DFT results

amorphous InGaZnO4 with 6.9 OH per nm², gain peak (mostly the O-H stretch of weakly hydrogen-bonded OH bonded to two Zn) in the infrared difference spectrum (after less before, reacting groups only, field normal to the surface, 20 cm-1 line width) of the step O-H* + O-AlCl2* → (O)2AlCl* + HCl (earlier: AlCl3 monomer binds at O-H and loses Cl as HCl), 1.2 nm² cell by r²SCAN+rVV10 (remark: such values missed their lab check in r2SCAN+rVV10; one small patch, and a learned potential made the glass; other bonds also changed, which the equation doesn't show; the product may have lower forms) -> vibrational frequency in the harmonic approximation 3638 cm-1
bare W(110), band of the in-plane vibration of H bonded to three W (the lower in wavenumber of 2 such; one mode per cell) at the reacting site after the step EtSH → SEt* + H* (EtSH dissociates at a bond to H), 1.1 nm² cell by rev-vdW-DF2 (remark: such values missed their lab check in r2SCAN+rVV10; the product may have lower forms) -> vibrational frequency in the harmonic approximation 689 cm-1
Si(100)-(2×1), with one H on each dimer atom, band of the C-C stretch of CH3 bonded to C (mixed with the rock of CH3 bonded to C; skeletal bend at C bonded to three C and N; the highest in wavenumber of 3 such; 4 modes per cell) at the reacting site after the step Si-H* + Mo(NtBu)2(NMe2)2 → Si-Mo(NtBu)2(NMe2)* + HNMe2, 1.2 nm² cell by r²SCAN+rVV10 (remark: the product may have lower forms) -> intensity-weighted ⟨ν̃_harm⟩ 1229 cm-1, harmonic wavenumber with deuterium substituted for hydrogen 1195 cm-1
wurtzite GaN [P63mc], Si on Ga's site next to a vacancy of Ga, charge -1, C1 symmetry, local vibrational mode: the 6th highest of 6 found about its light atoms, in a phonon gap by r2SCAN (remark: its lab check passed, but had no case like this; the defect has a further local mode, which wasn't calculated) -> vibrational frequency in the harmonic approximation 404 cm-1, harmonic vibrational frequency with silicon-30 substituted for the defect's silicon-28 atom 398 cm-1
bare InP(110), band of the antisymmetric N-C stretch of CH3 bonded to N (one mode per cell) at the reacting site after the step SiMe3(NMe2) → SiMe3* + NMe2*, 1.5 nm² cell by r²SCAN+rVV10 (remark: the product may have lower forms) -> vibrational frequency in the harmonic approximation 1190 cm-1, harmonic wavenumber with deuterium substituted for hydrogen 1183 cm-1
low-cristobalite SiO₂(101) (single-silanol coverage: 4.9 nm⁻²), band of the bend of OH bonded to Hf and Si (one mode per cell) at the reacting site after the step O-HfCl3* + H2 → O-HfHCl2* + HCl (earlier: HfCl4 binds at O-H and loses Cl as HCl), 1.6 nm² cell by HSE06-D3(BJ) (remark: such values missed their lab check in r2SCAN+rVV10; the product may have lower forms) -> vibrational frequency in the harmonic approximation 1098 cm-1
hydroxylated α-Al2O3(0001), with 15.3 bridging OH per nm², band of the bend of OH bonded to two Al (the highest in wavenumber of 3 such; 2 modes per cell) at the reacting site after the step O-H* + (O)2HfCl2* → (O)3HfCl* + HCl (earlier: HfCl4 binds at O-H and loses Cl as HCl, then the grafted group loses Cl as HCl to another O-H), 1.4 nm² cell by PBEsol (remark: such values missed their lab check in r2SCAN+rVV10; the product may have lower forms) -> intensity-weighted ⟨ν̃_harm⟩ 1051 cm-1
hydroxylated (001) face of monoclinic-phase HfO₂ with bridge-bonded OH at an areal density of 7.6 nm⁻², band of the bend of OH bonded to two Hf (mixed with the antisymmetric Hf-O stretch of O bonded to three Hf; the 4th highest in wavenumber of 4 such; one mode per cell) at the reacting site after the step O-H* + O-HfCl3* → (O)2HfCl2* + HCl (earlier: HfCl4 binds at O-H and loses Cl as HCl; one surface proton had also moved), 1.1 nm² cell by rev-vdW-DF2 (remark: such values missed their lab check in r2SCAN+rVV10; the product may have lower forms) -> vibrational frequency in the harmonic approximation 670 cm-1
CdTe, complex formed by an As-for-Te substitution and a P-for-Te substitution, charge +1, Cs symmetry, local vibrational mode: the 2nd highest of 4 by RPBE at r²SCAN's lattice -> harmonic vibrational frequency (64-site supercell, single k-point) 283 cm-1
clean Mo(110), band of the bend of NH bonded to C and two Mo (mixed with the bend of CH bonded to two C and two Mo; the highest in wavenumber of 3 such; one mode per cell) at the reacting site after the step aniline → NHPh* + H* (aniline dissociates at a bond to H), 1.1 nm² cell by r²SCAN+rVV10 (remark: such values missed their lab check in r2SCAN+rVV10; the product may have lower forms) -> vibrational frequency in the harmonic approximation 1161 cm-1
zinc-blende GaP [F-43m], Si on Ga's site next to Si on Ga's site, charge 0, Cs symmetry, local vibrational mode: the 4th highest of 6, shared by the defect's Si and Si by r2SCAN (remark: the structure may be metastable in r2SCAN) -> vibrational frequency in the harmonic approximation 454 cm-1, mode wavenumber in the harmonic approximation when both Si atoms in the defect are ³⁰Si rather than ²⁸Si 445 cm-1
Ge(100)-(2×1), with one SH and one H on each dimer, and every SH on the same side of the row, band of the antisymmetric deformation of CH3 bonded to N (12 modes per cell) at the reacting site after the step S-H* + Hf(NMe2)4 → S-Hf(NMe2)3* + HNMe2, 1.3 nm² cell by PBEsol (remark: the product may have lower forms) -> intensity-weighted ⟨ν̃_harm⟩ 1420 cm-1
zircon-type ZrSiO₄, complex formed by an Al-for-Si substitution and a P-for-Si substitution, charge 0, Cs symmetry, local vibrational mode: the only one by RPBE at r²SCAN's lattice (remark: its lab check passed, but had no case like this; may lie within the host's longitudinal optical band) -> vibrational frequency in the harmonic approximation 1114 cm-1
β-Si3N4 [P63/m], Mg on Si's site next to Ti on Si's site, charge -1, C1 symmetry, local vibrational mode: the 4th highest of 4, mostly of atoms other than the defect's Mg, in a phonon gap by r2SCAN (remark: its lab check passed, but had no case like this; may lie within the host's longitudinal optical band) -> vibrational frequency in the harmonic approximation 754 cm-1
clean Ru(0001), band of the in-plane vibration of H bonded to three Ru (mixed with the bend of NH bonded to three Ru; 2 modes per cell) at the reacting site after the step NH2* → NH* + H* (earlier: NH2 is adsorbed alone), 1.0 nm² cell by r²SCAN+rVV10 (remark: such values missed their lab check in r2SCAN+rVV10; the product may have lower forms) -> intensity-weighted ⟨ν̃_harm⟩ 732 cm-1, harmonic wavenumber with deuterium substituted for hydrogen 517 cm-1
GaSb, complex formed by a Si-for-Sb substitution and a H interstitial, charge 0, C3v symmetry, local vibrational mode: the 2nd highest of 4, a bend or wag of H across its bonds to Si and Ga, 2-fold degenerate by r2SCAN (remark: less sure, as it changed much with one k-point) -> vibrational frequency in the harmonic approximation 442 cm-1, harmonic vibrational frequency with silicon-30 substituted for the defect's silicon-28 atom 440 cm-1